Compound, Case, Method, Remark, "Trapping energy of the defect at the domain wall, positive if attractive [eV]", abs(ΔE) between the two domains [eV]
Nb_Hf at the 180° domain wall on (010) in polar orthorhombic HfO₂ (space group Pca2_1), "with the tetragonal pattern reversed and the polar layers in register, which is locally Pbca, charge +1, defect at (0, 0, 0) of the non-polar parent's cell, one defect per 53 Å² of wall", LDA on r2SCAN+rVV10 geometries, "not checked against measurements; uncorrected for its images' field, which can attract the wall", -0.004, 0.000